First-principles data

Calculations on the reaction intermediate for Si–O bond cleavage by HF2⁻ in the SiO2 cluster model Si(OH)F2-OSiH3 in aqueous solution (1 further explicit water, etchant at 1 mol/L, associative path; at this point: adduct) with ωB97M-V/SMD//B3LYP-D4 yield a Si-O Wiberg bond order (bond to the leaving group) of 0.68, an IAO charge on the central Si atom of 2.00 e and a leaving O atom charge (IAO) of -1.03 e.

Calculations on the second intermediate in the aqueous cleavage of the Si-O bond of Si(OH)3-OHf(OH)3 (a cluster model of a silicate of Hf) by HF (3 further explicit waters, etchant at 1 mol/L, associative path; at this point: adduct) with ωB97M-V/SMD//B3LYP-D4 yield a Si-O Wiberg bond order (bond to the leaving group) of 0.48, an IAO charge on the central Si atom of 1.92 e, a leaving O atom charge (IAO) of -0.84 e and a Wiberg bond index of the newly formed Si–F bond of 0.50.

With ωB97M-V/SMD//B3LYP-D4, we obtain for the third transition state in the aqueous cleavage of the Si-O bond of Si(OH)3-OHf(OH)3 (a cluster model of a silicate of Hf) by acid hydrolysis with H3O⁺ (3 further explicit waters, etchant at 1 mol/L, associative path; at this point: Si-O breaks) a Si-O Wiberg bond order (bond to the leaving group) of 0.21, an IAO charge on the central Si atom of 1.90 e and a leaving O atom charge (IAO) of -0.81 e.

With ωB97M-V/SMD//B3LYP-D4, we obtain for the first transition state in the aqueous cleavage of the Si-O bond of Si(OH)3-OSiH3 (a cluster model of SiO2) by water (helped by NH4⁺) (3 further explicit waters, etchant at 1 mol/L, associative path; at this point: Si-O forms and H transfer) a Si-O Wiberg bond order (bond to the leaving group) of 0.59, an IAO charge on the central Si atom of 1.87 e, a leaving O atom charge (IAO) of -1.04 e and a Wiberg bond order of the Si–O bond being formed of 0.42.

Calculations on the second intermediate in the aqueous cleavage of the Si-O bond of Si(OH)3-OH by HF2⁻ (3 further explicit waters, etchant at 1 mol/L, associative path; at this point: adduct) with ωB97M-V/SMD//B3LYP-D4 yield a Si-O Wiberg bond order (bond to the leaving group) of 0.45, an IAO charge on the central Si atom of 1.92 e, a leaving O atom charge (IAO) of -0.76 e and a Wiberg bond index of the newly formed Si–F bond of 0.49.

Calculations on the fourth transition state in the aqueous cleavage of the Si-O bond of Si(OH)2-O in the ring Si(OH)2O(SiH2O)4 (a cluster model of SiO2) by HF with H3O⁺ (3 further explicit waters, etchant at 1 mol/L, its parts already together, associative path; at this point: Si-O breaks) with ωB97M-V/SMD//B3LYP-D4 yield a Si-O Wiberg bond order (bond to the leaving group) of 0.23, an IAO charge on the central Si atom of 1.95 e and a leaving O atom charge (IAO) of -0.87 e.

Calculations on the first transition state in the aqueous cleavage of the Si-O bond of Si(OSiH3)3-OH (a cluster model of SiO2) by HF with acetic acid (3 further explicit waters, etchant at 1 mol/L, its parts already together, associative path; at this point: Si-F forms and H transfer) with ωB97M-V/SMD//B3LYP-D4 yield a Si-O Wiberg bond order (bond to the leaving group) of 0.71, an IAO charge on the central Si atom of 1.90 e, a leaving O atom charge (IAO) of -0.86 e and a Wiberg bond order of the Si–F bond being formed of 0.19.

Calculations on the first intermediate in the aqueous cleavage of the Si-O bond of Si(NHSiH3)(OSiH3)(OH)-OSiH3 (a cluster model of silicon oxynitride) by HF2⁻ (3 further explicit waters, etchant at 1 mol/L, associative path; at this point: adduct) with ωB97M-V/SMD//B3LYP-D4 yield a Si-O Wiberg bond order (bond to the leaving group) of 0.49, an IAO charge on the central Si atom of 1.85 e, a leaving O atom charge (IAO) of -1.01 e and a Wiberg bond index of the newly formed Si–F bond of 0.47.

With ωB97M-V/SMD//B3LYP-D4, we obtain for the first transition state in the aqueous cleavage of the Si-O bond of Si(CH=CH2)(OH)2-OSiH3 (a cluster model of a low-k film or a silane's monolayer) by HF2⁻ (3 further explicit waters, etchant at 1 mol/L, associative path; at this point: Si-F forms) a Si-O Wiberg bond order (bond to the leaving group) of 0.64, an IAO charge on the central Si atom of 1.80 e, a leaving O atom charge (IAO) of -1.03 e and a Wiberg bond order of the Si–F bond being formed of 0.20.

Calculations on the second transition state in the aqueous cleavage of the Si-O bond of SiF3-OSiH3 (a cluster model of SiO2) by two HF (3 further explicit waters, etchant at 1 mol/L, its parts already together, associative path; at this point: Si-F forms and 2 H transfers) with ωB97M-V/SMD//B3LYP-D4 yield a Si-O Wiberg bond order (bond to the leaving group) of 0.53, an IAO charge on the central Si atom of 2.00 e, a leaving O atom charge (IAO) of -0.97 e and a Wiberg bond order of the Si–F bond being formed of 0.29.

With ωB97M-V/SMD//B3LYP-D4, we obtain for the third intermediate in the aqueous cleavage of the Si-O bond of SiF3-OPO(OH)2 (a cluster model of phosphosilicate glass) by HF2⁻ (3 further explicit waters, etchant at 1 mol/L, associative path; at this point: adduct) a Si-O Wiberg bond order (bond to the leaving group) of 0.51, an IAO charge on the central Si atom of 1.98 e and a leaving O atom charge (IAO) of -0.98 e.

With ωB97M-V/SMD//B3LYP-D4, we obtain for the sixth transition state in the aqueous cleavage of the Si-O bond of SiF3-OPO(OH)2 (a cluster model of phosphosilicate glass) by HF2⁻ (3 further explicit waters, etchant at 1 mol/L, associative path; at this point: Si-O breaks) a Si-O Wiberg bond order (bond to the leaving group) of 0.04, an IAO charge on the central Si atom of 2.09 e and a leaving O atom charge (IAO) of -1.04 e.